ωB97M-V/SMD//B3LYP-D4 gives the first transition state in the aqueous cleavage of the Si-Ge bond of SiH2-Ge on an edge of a ten-atom cage cut from silicon and capped with H, as on a (100) face, with Si elsewhere (a cluster model of SiGe) by F⁻ (3 further explicit waters, etchant at 1 mol/L, associative path; at this point: Si-F forms) a Si-Ge Wiberg bond order (bond to the leaving group) of 0.86, an IAO-derived charge of the silicon center of 0.44 e, a leaving-germanium IAO charge of -0.17 e and a Si-F Wiberg bond order (forming bond) of 0.14.
ωB97M-V/SMD//B3LYP-D4 predicts that the second transition state in the aqueous oxidation of the Si-Ge bond of SiH(GeH3)(OH)-GeH3 (a cluster model of SiGe) by H2O2 with HCl (3 further explicit waters, etchant at 1 mol/L, its parts already together, multistep oxidation; at this point: Ge-O forms, Si-Ge breaks, O-O breaks and H transfer) has a Si-Ge Wiberg bond order (bond to the leaving group) of 0.68, an IAO-derived charge of the silicon center of 0.90 e and a leaving-germanium IAO charge of 0.15 e.
ωB97M-V/SMD//B3LYP-D4 predicts that the intermediate in the aqueous oxidation of the Si-Ge bond of SiH(OH)2-GeH3 (a cluster model of SiGe) by H2O2 with NH3 (3 further explicit waters, etchant at 1 mol/L, its parts already together, multistep oxidation; at this point: adduct) has a Si-Ge Wiberg bond order (bond to the leaving group) of 0.83, an IAO-derived charge of the silicon center of 1.28 e and a leaving-germanium IAO charge of 0.10 e.
ωB97M-V/SMD//B3LYP-D4 gives the transition state in the aqueous oxidation of the Si-Ge bond of Si(GeH3)(OH)2-GeH3 (a cluster model of SiGe) by H2O2 (no further explicit waters, etchant at 1 mol/L, one-step oxidation; at this point: Si-O forms, Ge-O forms, Si-Ge breaks, O-O breaks and H transfer) a Si-Ge Wiberg bond order (bond to the leaving group) of 0.65, an IAO-derived charge of the silicon center of 1.27 e, a leaving-germanium IAO charge of 0.19 e and a Si-O Wiberg bond order (forming bond) of 0.36.
ωB97M-V/SMD//B3LYP-D4 predicts that the second transition state in the aqueous cleavage of the Si-Ge bond of Si(OH)2F-GeH3 (a cluster model of SiGe) by F⁻ (3 further explicit waters, etchant at 1 mol/L, associative path; at this point: Si-Ge breaks) has a Si-Ge Wiberg bond order (bond to the leaving group) of 0.25, an IAO-derived charge of the silicon center of 1.96 e and a leaving-germanium IAO charge of -0.34 e.
ωB97M-V/SMD//B3LYP-D4 gives the second transition structure along the aqueous reaction pathway for water-induced Si–Ge scission in SiGe modeled as a Si(GeH3)(OH)F-GeH3 cluster (3 further explicit waters, in pure water, associative path; at this point: Si-Ge breaks) a Si-Ge Wiberg bond order (bond to the leaving group) of 0.32, an IAO-derived charge of the silicon center of 1.48 e and a leaving-germanium IAO charge of -0.28 e.
ωB97M-V/SMD//B3LYP-D4 gives the SiH2(GeH3)-GeH3 + HO2⁻ intermediate of aqueous Si-Ge bond oxidation (cluster model of SiGe) (2 further explicit waters, etchant at 1 mol/L, multistep oxidation; at this point: adduct) a Si-Ge Wiberg bond order (bond to the leaving group) of 0.70, an IAO-derived charge of the silicon center of 0.61 e, a leaving-germanium IAO charge of -0.03 e and a Wiberg bond index of the newly formed Si–O bond of 0.42.
ωB97M-V/SMD//B3LYP-D4 predicts that the intermediate of H2O2-mediated oxidation of the Si–Ge bond of Si(GeH3)(OH)2–GeH3, a cluster model of SiGe, in water (4 further explicit waters, etchant at 1 mol/L, multistep oxidation; at this point: adduct) has a Si-Ge Wiberg bond order (bond to the leaving group) of 0.86, an IAO-derived charge of the silicon center of 1.16 e and a leaving-germanium IAO charge of 0.14 e.
ωB97M-V/SMD//B3LYP-D4 predicts that the second transition state in the aqueous oxidation of the Si-Ge bond of Si(OH)3-GeH3 (a cluster model of SiGe) by H2O2 with HCl (3 further explicit waters, etchant at 1 mol/L, its parts already together, multistep oxidation; at this point: Ge-O forms, Si-Ge breaks, O-O breaks and H transfer) has a Si-Ge Wiberg bond order (bond to the leaving group) of 0.64, an IAO-derived charge of the silicon center of 1.64 e and a leaving-germanium IAO charge of 0.15 e.